## YTh in P4/mmm
TPSS results
volume: 31.8 A^3/atom